Simulation summary

Si₂GeC₃ [Cm, no. 8] by PET-OMat-S (machine-learned potential) => energy relative to the Cm order with 50% unlike pairs 12.38 meV/atom
ZnCu₂GeTe₃Se [Amm2, no. 38], Cm-type order, 42% pairs of dissimilar atoms by DFT-r2SCAN => energy relative to the Cm order with 50% unlike pairs 8.025 meV/atom